4H-SiC:Al ([Al] = 10^20.2 cm⁻³, growth temperature 1900 °C, anion share 0.8) was studied in HSE06 defect energies in mass action, where its decimal logarithm of the hole number density per cubic centimetre equals 19.21, its decimal logarithm of the compensation charge density in cm⁻³ equals 17.75 and its supersaturation Δμ equals 0.229 eV. Ge:Ga ([Ga] = 10^17.3 cm⁻³) grown at 800 °C was studied in VASP (PBEsol with hybrid band edges), where its decimal logarithm of the hole number density per cubic centimetre equals 17.28, its log₁₀ of the solute saturation concentration in cm⁻³ equals 20.58 and its supersaturation Δμ equals -1.26 eV. ZnTe doped to 10^19.1 cm⁻³ with lithium and grown at 800 °C with the anion chemical potential a fraction 0.9 of the way from the anion-poor to the anion-rich limit was studied in VASP (PBEsol), where its decimal logarithm of the hole number density per cubic centimetre equals 19.22, its acceptor ionisation energy equals 0.0447 eV, its decimal logarithm of the compensation charge density in cm⁻³ equals 16.07 and its supersaturation Δμ equals -0.487 eV.